- AgIn2MnS4 [I-42m]: DFT-HSE06 calculated electronic band gap 0.00 eV
- CoIr2Mn3Si6 [C2/m]: DFT (LDA) calculated electronic band gap 0.00 eV